Within PET-OMat-S (machine-learned potential), rhombohedral WRuCoAl9 [R3, #146] is found to have a wavenumber of the lowest-lying optical phonon at the Brillouin zone centre (negative if imaginary) of 90.49 1/cm.

2H delafossite cuprous aluminate (+2.4% uniaxial deformation along [11-20], cell otherwise fixed) was studied in DD-r²SCANH, where its calculated E_gap equals 3.77 eV.

FeRh2S4 [P-1] was studied in GAM, where its mean density of states in a window of roughly ±0.4 eV centred on EF equals 0.566 states/eV per atom and its maximum atom-resolved spin moment equals 2.339 μB.

Within r²SCAN+rVV10, rhombohedral VSb3S8 [R-3m, #166] (in the VSb3Se8 lattice) is found to have a mean density of states in a window of roughly ±0.4 eV centred on EF of 0.309 states/eV per atom, an electron spin polarization in an energy window around EF of -5.41 % and a maximum atom-resolved spin moment of 1.776 μB.